DFT results

LC-ωPBE-D3(BJ)/SMD//B3LYP-D4 gives water-induced Si–Ge bond scission in aqueous Si(OH)2F-GeH3 (a molecular model of SiGe) (neat H₂O, associative path, 3 added explicit H₂O) (remark: this method missed its lab check) a ΔG(separated reactants → product complex) at 25 °C of -85.9 kJ/mol.
PBE0-D3(BJ)/SMD//B3LYP-D4 predicts that the Si(OH)3-Si(OH)3/HF2⁻ etch reaction (silicon cluster model, Si-Si bond breaking, aqueous) (microsolvated by 3 extra waters, 1 mol/L etchant, associative route) (remark: this method missed its lab check) has a ΔG(separated reactants → product complex) at 25 °C of -127.2 kJ/mol.
ωB97M-V/C-PCM//B3LYP-D4 predicts that the aqueous cleavage of the Zn-O bond of Zn(OH)(H2O)2-OGa(OH)2(H2O) (a cluster model of an oxide of In, Ga, Zn or Sn, such as IGZO or ITO) by water (model with 3 extra explicit waters, bond hydrolysis in pure water) (remark: this method missed its lab check; includes the metal's uptake of water; the metal may hold too few waters; forms with a further bridge, which can be much lower, were left out) has a ΔG(separated reactants → product complex) at 25 °C of 1.2 kJ/mol.
ωB97M-V/SMD//B3LYP-D4 predicts that Ge–Si bond cleavage in GeH2(OH)-SiH3 (SiGe cluster model) by OH⁻ and N(CH3)4⁺ in aqueous solution (associative mechanism, 3 additional explicit waters, preformed etchant complex at 1 mol/L) (remark: this method missed its lab check) has a ΔG(separated reactants → product complex) at 25 °C of -10.3 kJ/mol.